Calculated properties

compound & system & method & remark & QTAIM charge of the reacting W atom at the transition state [e] & QTAIM charge of the reacting Hf atom at the transition state [e] & QTAIM charge of the reacting Cl atom at the transition state [e] \\
\hline
clean W(110) surface & reaction HfCp2Cl2 → Hf(C5H5)2Cl* + Cl* (HfCp2Cl2 = dichlorobis(cyclopentadienyl)hafnium) at a full inhibitor layer of bis(dimethylamino)dimethylsilane (bound by SiMe2(NMe2)2 → SiC4H12N* + C2H6N*; 1.3 per nm²), 1.48 nm² cell & r²SCAN+rVV10 & its electronic state is in doubt; the inhibitors move aside, over an unknown barrier & 0.05 & 1.99 & -0.72 \\